First-principles data

| Crystal | System | Functional | Remark | Result |
|---|---|---|---|---|
| amorphous In-Ga-Zn oxide (In:Ga:Zn = 1:4:1) | O atom (bonded to 2 In and 1 Ga; 2.42 Å from the defect) at interstitial H (charge +1; as a hydroxyl; nearest metals In at 2.5 Å, In at 2.7 Å, Ga at 3.0 Å, In at 3.2 Å and In at 3.3 Å) | HSE06 on r2SCAN geometries | such values missed their lab check; a learned potential made the glass | nuclear quadrupole coupling constant C_Q of ¹⁷O 5.40 MHz |
| non-crystalline In–Ga–Zn oxide with [In]:[Ga]:[Zn] = 1:1:4 | O atom (bonded to 1 In and 2 Zn; to 2 In and 2 Zn without the defect; 2.49 Å from the defect) at an O vacancy holding one H (charge -1; as H on metal; the missing O was bonded to 1 Ga and 2 Zn; nearest metals Ga at 1.9 Å, Zn at 2.0 Å, Zn at 2.5 Å, Zn at 3.5 Å and Zn at 3.6 Å) | HSE06 on r2SCAN geometries | such values missed their lab check; a learned potential made the glass; metals trap two of the electrons, and in HSE06 such forms are almost never as stable as charge +1; includes a lasting rearrangement of the glass | nuclear quadrupole coupling constant C_Q of ¹⁷O 4.70 MHz |
| amorphous InZnO_x (In/Zn = 5/1) | O atom (neighbours In at 2.05 Å (which has 5 O), In at 2.10 Å (6 O), In at 2.19 Å (6 O); H at 2.28 Å; 2.28 Å from the defect) at interstitial H (charge -1; as H on metal; nearest metals In at 1.9 Å, In at 2.0 Å, In at 2.2 Å, In at 3.2 Å and Zn at 3.3 Å) | LAK on r2SCAN geometries | such values missed their lab check; a learned potential made the glass; usually not the lowest form at this charge; the sign means little, as η is near 1 | nuclear quadrupole coupling constant C_Q of ¹⁷O -2.33 MHz; asymmetry parameter of the nuclear quadrupole interaction 1 |
| InGaZnO4 (amorphous, quench rate = 270 K/ps) | O atom (neighbours Zn at 1.93 Å (which has 3 O), Zn at 2.02 Å (4 O), In at 2.10 Å (5 O), In at 2.25 Å (6 O); 2.25 Å from the defect) at an O vacancy (charge +2; the missing O was bonded to 1 In and 3 Zn; nearest metals Zn at 1.9 Å, Zn at 2.1 Å, In at 2.6 Å, Zn at 2.9 Å and Ga at 3.3 Å) | LAK on r2SCAN geometries | such values missed their lab check; a learned potential made the glass; includes a lasting rearrangement of the glass | nuclear quadrupole coupling constant C_Q of ¹⁷O 2.59 MHz; asymmetry parameter of the nuclear quadrupole interaction 0.68 |
| non-crystalline In–Ga–Zn oxide with [In]:[Ga]:[Zn] = 10:1:1 | O atom (bonded to 4 In; 2.60 Å from the defect) at interstitial H (charge +1; as a hydroxyl; nearest metals In at 2.7 Å, In at 2.7 Å, In at 2.8 Å, In at 2.8 Å and In at 2.9 Å) | DFT-r2SCAN | such values missed their lab check; a learned potential made the glass | nuclear quadrupole coupling constant C_Q of ¹⁷O -1.72 MHz; asymmetry parameter of the nuclear quadrupole interaction 0.34 |
| non-crystalline In–Ga–Zn oxide with [In]:[Ga]:[Zn] = 3:1:1 | O atom (bonded to 2 In and 2 Zn; 2.60 Å from the defect) at interstitial H (charge +1; as a hydroxyl; nearest metals In at 2.5 Å, Zn at 2.6 Å, In at 2.8 Å, In at 2.8 Å and Zn at 2.8 Å) | LAK on r2SCAN geometries | such values missed their lab check; a learned potential made the glass; includes a lasting rearrangement of the glass | nuclear quadrupole coupling constant C_Q of ¹⁷O 2.15 MHz |
| non-crystalline In–Ga–Zn oxide with [In]:[Ga]:[Zn] = 2:1:1 | O atom (bonded to 2 In and 1 Zn at 1.96 to 2.07 Å), defect-free, quenched sample 2 | DFT-r2SCAN | such values missed their lab check; a learned potential made the glass | nuclear quadrupole coupling constant C_Q of ¹⁷O 5.14 MHz; asymmetry parameter of the nuclear quadrupole interaction 0.59 |
| a-In2O3 | O atom (bonded to 4 In; 2.69 Å from the defect) at an O vacancy holding two H (charge 0; as two H on metals; the missing O was bonded to 4 In; nearest metals In at 1.8 Å, In at 2.4 Å, In at 2.5 Å, In at 3.1 Å and In at 3.7 Å) | LAK on r2SCAN geometries | such values missed their lab check; a learned potential made the glass | nuclear quadrupole coupling constant C_Q of ¹⁷O -1.40 MHz |